DFT results

The (100) surface of Co-Pt compound CoPt8 (space group #139) (16.5 Å slab) was studied in vdW-DF2, where its density of states within about 0.2 eV of the Fermi level equals 1.449 states/eV per atom, its spin polarisation near the Fermi level equals -22.56 % and its largest spin moment on one atom equals 1.954 μB.